- Mo2O16P4Sr (space group #14): DFT-HSE06 calculated E_gap 3.22 eV